Simulation summary

| formula | case | theory | remark | initial-state O 1s binding-energy shift (relative to its element's mean in the defect-free film) [eV] | initial-state O 1s binding-energy shift (relative to the same atom without the defect) [eV] |
|---|---|---|---|---|---|
| InGaZnO4 with an amorphous structure | O atom (bonded to 1 In and 3 Zn; 3.85 Å from the defect) at interstitial H (charge -1; as a hydroxyl; nearest metals Zn at 2.4 Å, Ga at 2.4 Å, Zn at 2.5 Å, In at 2.7 Å and In at 2.8 Å) | r2SCAN meta-GGA | not checked against measurements; a learned potential made the glass; metals trap two of the electrons, and in HSE06 such forms are almost never as stable as charge +1; without the cell's charged background, about 0.2 eV higher per unit of positive charge; with the core hole its sign may differ | 0.09 | 0.07 |